crystal, symmetry, system, theory, outward relaxation of surface O atoms relative to the slab center [Å]
InO4V-I, -, "(110) facet, O termination above O and In", DFT-r2SCAN, -0.13
CuO9P2Zn3, C2/m, "(110) facet, O termination above O", DFT-r2SCAN, -0.39